DFT results

When AlB2-type molybdenum diboride is calculated with hybrid DFT (HSE06), the density of states within about 0.4 eV of the Fermi level is 0.412 states/eV per atom.